Simulation summary

* AgGaS2 [R-3m]: PBEsol+D3 (remark: doubtful) electron effective mass 0.32 m0
* YHCl2 [P63/mmc], +0.5% uniaxial strain along [1-100]: rVV10 electron effective mass 0.79 m0
* ordered Mg0.5Zn0.5MoO4 [P2]: PBEsol electron effective mass 1.41 m0
* rhombohedral Bi2Te3 [R-3m], +1.6% uniaxial strain along [0001]: r2SCAN electron effective mass 0.13 m0 [measured: unstrained Bi2Te3 (tetradymite, R-3m): electron mass 0.58 m_e (density-of-states)]